According to r2SCAN+U, RaFeRuO6 (space group P312) has an energy above the hull (EAH) of 78 meV atom⁻¹, a calculated density of 6.01 g/cm^3 and a formation energy E_f calculated with spin–orbit coupling (SOC) of -1.643 eV/atom.